compound	symmetry	system	method	remark	substitution energy [eV]
pyrite-type ruthenium disulfide	Pa-3	As atom occupying a S lattice site, 1 in every 16 substituted	LAK	doubtful: it includes the strain energy of another functional's geometry	1.4
MnAl (manganese aluminum)	Pm-3m	Be atom occupying an Al lattice site, 1 in every 16 substituted	r2SCAN-L	doubtful: it includes the strain energy of another functional's geometry	0.5
NpCu2Ge2	I4/mmm	Mn atom occupying a Cu lattice site, 1 in every 10 substituted	PBEsol	-	0.6
Sc3Zn2In	P4/mmm	Nb atom occupying a Sc lattice site (8-fold site), 1 in every 12 substituted	HSE06	-	1.1
SrSnS3	R-3	Sb atom occupying a Sn lattice site, 1 in every 6 substituted	r2SCAN	-	1.2
ScAgZn2	Fm-3m	La atom occupying a Sc lattice site, 1 in every 8 substituted	r2SCAN+SOC	-	0.7
TaW3Se6Te2	P3m1	As atom occupying a Te lattice site (next to 3 Ta), 1 in every 6 substituted	rVV10	-	0.5
Ga4NP3	R3m	Si substituting for P (site 2 of 3), 1 in 12	PBEsol	-	1.7
rock salt scandium monoselenide	Fm-3m	N atom occupying a Se lattice site, 1 in every 16 substituted	SOGGA11	doubtful	1.0
InGaZnO4 (IGZO)	R3m	Re atom occupying a Ga lattice site, 1 in every 4 substituted	r2SCAN	-	4.5
Ca2AlO4	I4/mmm	Si atom occupying an Al lattice site, 1 in every 5 substituted	PBEsol	-	-2.1
MnFe3Se4	P-42m	P substituting for Se, 1 in 16	r2SCAN	doubtful: it includes the strain energy of another functional's geometry	0.8
MnPS3 (manganese phosphorus trisulfide)	C2/m	Co atom occupying a Mn lattice site, 1 in every 6 substituted	r2SCAN+rVV10	-	1.5
TaMo3Se8	P-6m2	Te atom occupying a Se lattice site (site 4 of 4), 1 in every 24 substituted	SevenNet-l3i5 (machine-learned potential)	doubtful: it includes the strain energy of another functional's geometry	0.6
PtPbBi6I12	R-3	Cl atom occupying an I lattice site (2-fold site), 1 in every 24 substituted	r2SCAN+D3(BJ)	-	-0.5
RbHS (rubidium hydrosulfide)	R3m	K atom occupying a Rb lattice site, 1 in every 12 substituted	r2SCAN	-	0.0